Computed values

intermetallic CaPd4Ga6(21-30) surface [P-6m2] | r2SCAN | surface energy σ 1.1 J/m²
RaGd2O4 (radium gadolinium oxide) [Pnma], (001) slab, NM calculation | r2SCAN | ionisation energy 4.4 eV
intermetallic Sc3MgIn4 [I4/mmm] | r2SCAN | cell volume per atom 22 A^3/atom
Li5Ti3O8 (lithium titanium oxide) [C2] | r2SCAN | cell volume per atom 9 A^3/atom
D8m Cr5Si3(101) surface, NM calculation | r2SCAN | E_vac − E_F 4.6 eV
Rh5Sn [Cmmm], (131) surface | RPBE | H adsorption energy (RPBE) -0.50 eV | adsorption energy of OH calculated with the RPBE functional 0.34 eV | RPBE ΔΔE_ads (H − OH) -0.83 eV
Hf5Si3 (hafnium silicide) [P63/mcm], compare: mixture | PBEsol | volume V from the PBE functional revised for solids (PBEsol) 18.00 A^3/atom | PBEsol formation energy -0.806 eV/atom; vs observed: formation enthalpy -133.5 kcal/mol (298 K)
intermetallic Pd2Au7 [P-31m] | r2SCAN | net magnetic moment μ 0.0 μB per atom